First-principles data

Ta2TiC3 (Immm, no. 71) by DFT-PBEsol => density of states within about 0.2 eV of the Fermi level 0.310 states/eV per atom
Pt3SSe5 (R3), +3% biaxial strain in the (0001) plane, other dimensions held by PBE+D3(BJ) (remark: doubtful) => density of states within about 0.2 eV of the Fermi level 0.212 states/eV per atom